{"formula": "BH3 adsorbed on Br-precovered Mo(110) with 6.2 Br atoms per nm²", "case": "supercell area of 1.12 nm²", "xc": "optB88-vdW//rev-vdW-DF2", "remark": "the same calculation in rev-vdW-DF2 missed its lab check on clean surfaces", "adsorption energy ΔE_ads (exothermic negative) [eV]": -2.17, "shift in adsorption energy vs. the clean surface (positive if weaker) [eV]": 0.64}
{"formula": "the reaction Al(EtCp)(CH3)* → Al(EtCp)* + CH3* on Al/Co-terminated CoAl(110)", "xc": "RPBE//rev-vdW-DF2", "remark": "a much lower path may exist", "Ea from the adsorbed reactant [eV]": 1.68}
{"formula": "amorphous InGaZnO4 (a-InGaZnO4)", "case": "In atom (bonded to 5 O; 2.75 Å from the defect) at interstitial H (charge -1; as H on metal; nearest metals In at 1.8 Å, Zn at 2.0 Å, In at 2.2 Å, In at 2.7 Å and Zn at 2.8 Å)", "xc": "r2SCAN", "remark": "such values missed their lab check, which had only other elements; a learned potential made the glass; usually not the lowest form at this charge", "¹¹⁵In C_Q [MHz]": 279, "quadrupolar asymmetry parameter ηQ": 0.80}
{"formula": "baddeleyite-type hafnia", "case": "P_Hf", "xc": "HSE06", "remark": "this method missed its lab check", "maximum stable charge state [e]": 1, "lowest stable defect charge state [e]": -1}
{"formula": "α-cristobalite SiO2(101) with 4.9 single silanols per nm²", "case": "Ge atom (in GeH2; bonded to 2 H, and to O and Si of the surface) of reacted GeH2 (turned into GeH3O (with OH from the slab, on Si)), coverage 0.61 per nm²", "xc": "r2SCAN on r2SCAN+rVV10 geometries", "remark": "other products may be lower", "ground-state Bader charge of Ge [e]": 1.09, "Bader charge on Ge in the core-hole state, including the charge of the hole [e]": 0.92, "gain in QTAIM electron population of the adsorbate due to the core hole (exaggerates the charge transfer)": 0.77}
{"formula": "diamond cubic Si", "sg": "Fd-3m", "case": "interstitial Ta, in the lowest form on its migration path", "xc": "HSE06", "remark": "the same calculation in r2SCAN missed its lab check", "relaxation volume of the defect with charge 0 [Å³]": 6.4}
{"formula": "yttrium aluminum garnet (Y3Al5O12)", "case": "Ga_Al, 24d site, 4-fold O coordination, mean distance 1.77 Å", "xc": "r2SCAN with HSE06 band edges", "sole stable charge state [e]": 0.00}
{"formula": "F on O's site in amorphous In-Ga-Zn oxide (In:Ga:Zn = 2:2:1)", "case": "at an O site originally bonded to Ga at 1.79 Å, In at 2.10 Å, In at 2.12 Å, Fermi level at the conduction band minimum, against ½F2 and ½O2", "xc": "HISS", "remark": "a learned potential made the glass; not checked against measurements; one site in one model", "formation energy at charge +1 [eV]": -0.19, "formation energy at charge -1 [eV]": 0.45}
{"formula": "In-Ga-Zn oxide (amorphous, 2:1:1 metal atomic ratio)", "case": "O atom (bonded to 1 In and 2 Ga; 3.25 Å from the defect) at an O vacancy holding one H (charge -1; as H on metal; the missing O was bonded to 2 In and 1 Ga; nearest metals Ga at 1.5 Å, In at 1.7 Å, In at 2.3 Å, Ga at 3.8 Å and In at 3.9 Å)", "xc": "HSE06 on r2SCAN geometries", "remark": "such values missed their lab check; a learned potential made the glass; metals trap two of the electrons, and in HSE06 such forms are almost never as stable as charge +1", "oxygen-17 quadrupolar coupling C_Q [MHz]": 5.12}
{"formula": "In-Ga-Zn oxide (amorphous, 1:3:2 metal atomic ratio)", "case": "H atom (of a hydroxyl; nearest O at 1.016 and 1.47 Å; its O has Zn at 1.98 Å (which has 4 O), Ga at 2.08 Å (5 O), In at 2.21 Å (5 O)) at interstitial H (charge -1; as a hydroxyl; nearest metals Zn at 2.2 Å, Ga at 2.5 Å, Ga at 2.7 Å, In at 2.8 Å and Ga at 3.0 Å)", "xc": "r2SCAN", "remark": "such values missed their lab check, which had only other elements; a learned potential made the glass; it may ionize in a larger cell; metals trap two of the electrons, and in HSE06 such forms are almost never as stable as charge +1; includes a lasting rearrangement of the glass", "²H C_Q [MHz]": 0.156, "quadrupolar asymmetry parameter ηQ": 0.01}
{"formula": "magnesia", "case": "nearest-neighbor Na_Mg–Vac_Mg pair, ground-state configuration along the migration path", "xc": "r2SCAN", "remark": "the pair may not be bound; a rival form or path lies close; not checked against measurements", "lowest principal value of the elastic dipole tensor for q = -3, EF = E_VBM (positive = expansive) [eV]": 12.7, "middle principal elastic dipole moment at charge -3, Fermi level at VBM (sign convention: positive expands the crystal) [eV]": 12.9, "largest principal value of the elastic dipole tensor in charge state -3 with the Fermi level at the VBM (positive for lattice expansion) [eV]": 14.9}
{"formula": "a-Al2O3 with F coverage of 7.2 nm⁻²", "case": "N atom (bonded to 3 Si, and to Al of the surface) of intact adsorbed trisilylamine, surface coverage 0.90 nm⁻²", "xc": "PBEsol ΔSCF on r2SCAN+rVV10 geometries", "remark": "its lab check passed, but had no case like this; one small patch, and a learned potential made the glass; the surface is metastable, as it has a lower form", "N 1s XPS binding energy referred to the vacuum level of the surface before adsorption and calibrated to a single measured peak [eV]": 405.33}
{"formula": "3C-silicon carbide", "sg": "F-43m", "case": "Ba_C, defect charge +4, concentration 1e20 cm⁻³, carrier-phonon scattering not included", "xc": "r2SCAN + T-matrix and Boltzmann transport", "remark": "this method missed its lab check on dopants that give free carriers; the defect's scattering is probably a little low", "reduction in lattice thermal conductivity at 300 K [%]": 70, "additional thermal resistivity at 300 K [m K/kW]": 4.6}
{"formula": "loss of one H atom from adsorbed CH3NC(CH3)O to the Ru(10-11) surface, leaving CH3NC(CH2)O* and H*", "xc": "RPBE//rev-vdW-DF2", "remark": "not checked against measurements", "reaction energy E_rxn, non-interacting separate adsorbates [eV]": -0.13}
{"formula": "cleavage of the Si–F bond in Si(OH)3-F by aqueous H3PO4", "case": "3 additional explicit water molecules, 1 M etchant, associative mechanism", "xc": "ωB97M-V/C-PCM//B3LYP-D4", "remark": "this method missed its lab check", "Gibbs energy of activation at 25 °C taken as the largest increase from the reactants or any preceding minimum [kJ/mol]": 71.1, "decadic logarithm of the Eyring–Polanyi rate per bond in s⁻¹ at 25 °C with etchant at 1 mol dm⁻³": 0.3}
{"formula": "an extra Ru atom in amorphous Zr2Al2O7", "case": "Fermi level at mid-gap", "xc": "HSE06 on r2SCAN geometries", "remark": "not checked against measurements; a learned potential made the glass", "preferred charge state [e]": 2}
{"formula": "gaseous TiF2Cl2", "case": "name: dichlorodifluorotitanium", "xc": "binary-encounter-Bethe (BEB) theory on Hartree-Fock orbitals with an ωB97M-V threshold", "remark": "not checked against measurements; Hartree-Fock's electronic state may differ from DFT's", "electron-impact ionization rate constant (Maxwellian EEDF, Te = 2 eV) [m³/s]": 7.3e-17, "electron-impact ionization rate constant (Maxwellian EEDF, Te = 3 eV) [m³/s]": 9.3e-16, "electron-impact ionization rate constant (Maxwellian EEDF, Te = 5 eV) [m³/s]": 8.4e-15, "electron-impact ionization rate constant (Maxwellian EEDF, Te = 10 eV) [m³/s]": 5.5e-14}
{"formula": "an isolated pair of neutral O and Pd atoms", "case": "lowest electronic state found, classical scattering by the repulsive part of the potential, by centre-of-mass energy", "xc": "scalar-relativistic PBE0", "remark": "not checked against measurements", "momentum-transfer cross section at 100 eV [Å²]": 2.62, "momentum-transfer cross section at 300 eV [Å²]": 1.59, "momentum-transfer cross section at 1000 eV [Å²]": 0.826, "momentum-transfer cross section at 3000 eV [Å²]": 0.378}
{"formula": "the aqueous conversion of [Ta(C5H7O2)(OH)4] (octahedral, singlet, ligand bound by 2 carbonyl O) to [TaO(C5H7O2)(OH)2] (square pyramidal, singlet, ligand bound by 2 carbonyl O)", "case": "balanced by liquid water; ligand, in any protonation state: acetylacetonate", "xc": "PBE0-D3(BJ)/SMD//B3LYP-D4 with no outer waters", "remark": "not checked against measurements", "standard Gibbs free energy change at 25 °C [kJ/mol]": 17.5}
{"formula": "β-Ga2O3", "sg": "C2/m", "case": "N on O's site next to interstitial Ga, charge +2, on the Ga site with 4 O at 1.84 to 1.87 Å and the O site with 3 Ga at 1.84 to 1.94 Å, atom: N with 4 Ga at 1.81 to 1.98 Å, part of the defect", "xc": "r2SCAN", "ground-state Bader charge of N [e]": -1.56}